Calculated properties

r²SCAN with semicore states gives a Ga atom (bonded to 4 O at 1.79 to 1.89 Å) in amorphous In-Ga-Zn oxide (In:Ga:Zn = 2:1:1) (defect-free, quenched sample 5) (remark: such values missed their lab check; a learned potential made the glass; the sign means little, as η is near 1) a ⁷¹Ga quadrupolar coupling constant C_Q of 14.8 MHz.
DFT (r2SCAN) predicts that a Ga atom (bonded to 4 O at 1.84 to 1.90 Å) in amorphous 2:1:3 indium-gallium-zinc oxide (defect-free, quenched sample 2) (remark: such values missed their lab check; a learned potential made the glass) has a ⁷¹Ga quadrupolar coupling constant C_Q of -8.1 MHz and an asymmetry parameter of the nuclear quadrupole interaction of 0.70.
HSE06 on r²SCAN geometries gives a Ga atom (bonded to 5 O; 2.61 Å from the defect) at an O vacancy holding two H (charge +2; as one H on metal and a hydroxyl; the missing O was bonded to 3 Ga; nearest metals Ga at 2.0 Å, Ga at 2.2 Å, Ga at 2.6 Å, Ga at 3.2 Å and Ga at 3.4 Å) in amorphous indium-gallium oxide (1:5 In:Ga) (remark: such values missed their lab check; a learned potential made the glass) a ⁷¹Ga quadrupolar coupling constant C_Q of 21.5 MHz.
DFT (r2SCAN) gives a Ga atom (bonded to 4 O; 3.87 Å from the defect) at an O vacancy (charge 0; the missing O was bonded to 4 Ga; nearest metals Ga at 1.5 Å, Ga at 1.8 Å, Ga at 2.3 Å, Ga at 2.3 Å and Ga at 3.4 Å) in Ga2O3 in the amorphous state (remark: such values missed their lab check; a learned potential made the glass) a ⁷¹Ga quadrupolar coupling constant C_Q of 13.7 MHz and an asymmetry parameter of the nuclear quadrupole interaction of 0.66.
r²SCAN with semicore states gives a Ga atom (bonded to 5 O at 1.83 to 2.09 Å) in amorphous InGaZnO4 (defect-free, quenched sample 8) (remark: such values missed their lab check; a learned potential made the glass) a ⁷¹Ga quadrupolar coupling constant C_Q of -12.0 MHz.
DFT (r2SCAN) gives a Ga atom (bonded to 4 O at 1.82 to 1.87 Å) in amorphous 3:1:2 indium-gallium-zinc oxide (defect-free, quenched sample 3) (remark: such values missed their lab check; a learned potential made the glass) a ⁷¹Ga quadrupolar coupling constant C_Q of 13.7 MHz and an asymmetry parameter of the nuclear quadrupole interaction of 0.34.
DFT (r2SCAN) gives a Ga atom (bonded to 4 O; 3.95 Å from the defect) at interstitial H (charge -1; as a hydroxyl; nearest metals Ga at 2.3 Å, Zn at 2.4 Å, Ga at 2.5 Å, Ga at 2.6 Å and Ga at 2.7 Å) in amorphous gallium-zinc oxide (5:1 Ga:Zn) (remark: such values missed their lab check; a learned potential made the glass; metals trap two of the electrons, and in HSE06 such forms are almost never as stable as charge +1; includes a lasting rearrangement of the glass) a ⁷¹Ga quadrupolar coupling constant C_Q of -19.6 MHz and an asymmetry parameter of the nuclear quadrupole interaction of 0.84.
DFT (r2SCAN) predicts that a Ga atom (bonded to 5 O; 2.72 Å from the defect) at an O vacancy holding two H (charge +2; as one H on metal and a hydroxyl; the missing O was bonded to 1 In, 2 Ga and 1 Zn; nearest metals Zn at 1.8 Å, In at 2.0 Å, Ga at 2.4 Å, Ga at 2.8 Å and Ga at 3.2 Å) in amorphous In-Ga-Zn oxide (In:Ga:Zn = 1:2:1) (remark: such values missed their lab check; a learned potential made the glass; includes a lasting rearrangement of the glass) has a ⁷¹Ga quadrupolar coupling constant C_Q of 16.0 MHz and an asymmetry parameter of the nuclear quadrupole interaction of 0.55.
DFT (r2SCAN) gives a Ga atom (bonded to 5 O at 1.86 to 2.28 Å) in amorphous In-Ga-Zn oxide (In:Ga:Zn = 1:4:1) (defect-free, quenched sample 1) (remark: such values missed their lab check; a learned potential made the glass) a ⁷¹Ga quadrupolar coupling constant C_Q of -9.7 MHz and an asymmetry parameter of the nuclear quadrupole interaction of 0.16.
DFT (r2SCAN) predicts that a Ga atom (bonded to 4 O; 3.65 Å from the defect) at an O vacancy holding one H (charge -1; as H on metal; the missing O was bonded to 2 In and 1 Ga; nearest metals Ga at 1.7 Å, In at 2.1 Å, Zn at 2.7 Å, In at 3.4 Å and Zn at 3.5 Å) in amorphous In-Ga-Zn oxide (In:Ga:Zn = 4:2:3) (remark: such values missed their lab check; a learned potential made the glass; it may ionize in a larger cell; metals trap two of the electrons, and in HSE06 such forms are almost never as stable as charge +1; includes a lasting rearrangement of the glass) has a ⁷¹Ga quadrupolar coupling constant C_Q of 15.7 MHz and an asymmetry parameter of the nuclear quadrupole interaction of 0.40.
HSE06 on r²SCAN geometries gives a Ga atom (bonded to 4 O; 2.96 Å from the defect) at interstitial H (charge +1; as a hydroxyl; nearest metals Zn at 2.4 Å, Ga at 2.5 Å, In at 2.6 Å, In at 2.9 Å and Ga at 3.0 Å) in amorphous 3:2:1 indium-gallium-zinc oxide (remark: such values missed their lab check; a learned potential made the glass; the sign means little, as η is near 1) a ⁷¹Ga quadrupolar coupling constant C_Q of -12.6 MHz.
LAK on r²SCAN geometries predicts that a Ga atom (bonded to 4 O at 1.80 to 1.92 Å) in amorphous In-Ga-Zn oxide (In:Ga:Zn = 1:1:2) (defect-free, quenched sample 1) (remark: such values missed their lab check; a learned potential made the glass) has a ⁷¹Ga quadrupolar coupling constant C_Q of 17.9 MHz.
LAK on r²SCAN geometries predicts that a Ga atom (bonded to 4 O; 3.26 Å from the defect) at interstitial H (charge +1; as a hydroxyl; nearest metals Ga at 2.5 Å, In at 2.6 Å, Zn at 2.7 Å, Ga at 2.9 Å and Ga at 3.3 Å) in amorphous In-Ga-Zn oxide (In:Ga:Zn = 1:3:2) (remark: such values missed their lab check; a learned potential made the glass) has a ⁷¹Ga quadrupolar coupling constant C_Q of 14.9 MHz.
HSE06 on r²SCAN geometries predicts that a Ga atom (with a share of the trapped electrons; neighbours O at 1.84, 1.86 and 1.90 Å; nearest metal Zn at 2.51 Å; 1.63 Å from the defect) at an O vacancy (charge 0; the missing O was bonded to 1 Ga and 2 Zn; nearest metals Zn at 1.5 Å, Ga at 1.6 Å, Zn at 1.8 Å, Zn at 3.4 Å and In at 3.6 Å) in amorphous 1:1:4 indium-gallium-zinc oxide (remark: such values missed their lab check; a learned potential made the glass) has a ⁷¹Ga quadrupolar coupling constant C_Q of 14.7 MHz and an asymmetry parameter of the nuclear quadrupole interaction of 0.84.
LAK on r²SCAN geometries gives a Ga atom (bonded to 4 O at 1.77 to 1.86 Å) in amorphous 2:3:1 indium-gallium-zinc oxide (defect-free, quenched sample 2) (remark: such values missed their lab check; a learned potential made the glass; the sign means little, as η is near 1) a ⁷¹Ga quadrupolar coupling constant C_Q of 14.2 MHz.
DFT (r2SCAN) predicts that a Ga atom (neighbours O at 1.89, 1.90, 1.94 and 2.08 Å; H at 1.64 Å; nearest metal Zn at 2.76 Å; 1.64 Å from the defect) at interstitial H (charge -1; as H on metal; nearest metals Ga at 1.6 Å, Zn at 1.9 Å, Ga at 2.5 Å, Zn at 3.2 Å and Zn at 3.5 Å) in amorphous 1:3:6 indium-gallium-zinc oxide (remark: such values missed their lab check; a learned potential made the glass; usually not the lowest form at this charge) has a ⁷¹Ga quadrupolar coupling constant C_Q of 23.5 MHz and an asymmetry parameter of the nuclear quadrupole interaction of 0.63.